## bare Ge(111), with adatoms and rest atoms (2×2), etch step CF3I(g) → CF3 (on 1 Ge) + I (on 1 Ge) (CF3I breaking its C-I bond), in-plane cell area of 1.66 nm²
r²SCAN+rVV10 results
iodine–carbon separation in the transition state for the bond that breaks: 2.71 angstrom

## GeO2(110) (rutile, P4_2/mnm, clean surface), etch step CF3I(g) → CF3 (on 1 O) + I (on 1 Ge) (CF3I breaking its C-I bond), in-plane cell area of 1.07 nm²
r²SCAN+rVV10 results
remark: sensitive to the slab's thickness
iodine–carbon separation in the transition state for the bond that breaks: 3.04 angstrom

## bare (110) facet of GaP, etch step CF3I(g) → CF2 (on 1 Ga) + F (on 1 Ga) + I (on 1 P) (CF3I breaking its C-I bond), cell area 1.25 nm²
r²SCAN+rVV10 results
iodine-carbon distance in the transition-state geometry, for the bond that breaks: 2.68 angstrom
ν_imag of the transition state (lower bound): 127 1/cm